Computed values

When ordered TaSi0.5Ge0.5 [Pmmm, no. 47] (under an applied pressure of 6 GPa) is calculated with PBE, the calculated bandgap energy is 0.00 eV.

When alpha-Ag3VO4 (+3% biaxial (001) strain at constant perpendicular cell length) is calculated with r²SCAN, the hole effective mass (harmonic mean over directions) is 1.290 mₑ, the strain energy per atom is 8.389 meV per atom and the direction-averaged in-plane stress σ_ip (positive for tension) is 2.924 GPa.

We ran PBEsol on AgCu2Sn [Amm2, no. 38] ((100) plane strained biaxially by -0.75%) and found that its calculated bandgap energy is 0.00 eV.

We ran LAK on ordered CoPdGe0.5Si1.5 [Pm, no. 6] and found that its calculated bandgap energy is 0.00 eV.